Simulation summary

| Crystal | Symmetry | Method | Result |
|---|---|---|---|
| cadmium diarsenide | #92 | r²SCAN+rVV10 | shear modulus 22 GPa; elastic modulus 58 GPa |
| PbSn₂GeTe₄ | #8 | Boltzmann equation in r²SCAN+rVV10 | proportion of κL due to wave-like phonon tunnelling at 300 K (Boltzmann equation, r2SCAN) 26.47 %; highest-to-lowest directional ratio of lattice thermal conductivity κl at 300 K obtained by solving the BTE with r2SCAN force constants 1.69; smallest eigenvalue of the κL tensor at 300 K (r2SCAN-BTE) 0.60 W/(m·K); mean phonon Γ/ω at 300 K (r2SCAN BTE) 4.53 %; direction-averaged lattice contribution to the thermal conductivity at 300 K from Boltzmann transport theory at the r2SCAN level 0.84 W/(m·K) |
| Mg2HfIr2Au | P4/mmm | DFT (PBEsol) | net spin moment 0.00 μ_B/atom |
| Mg₆B₂N(0001) | #187 | r2SCAN meta-GGA | specific surface energy 0.57 J m⁻² |